Simulation summary

BN (space group F-43m), vacancy of B, charge -1, spin 1, about Cs symmetry, nucleus: B with 4 N at 1.51 to 1.58 Å, 1.51 Å from the atom with the most spin, mean of 2 alike by r2SCAN on HSE06 geometries (remark: in a test radical the isotropic part was over 25% off the all-electron value) → a_iso(¹¹B) -10.5 MHz, A_dip(¹¹B) (A∥ = A_iso + 2A_dip) 1.27 MHz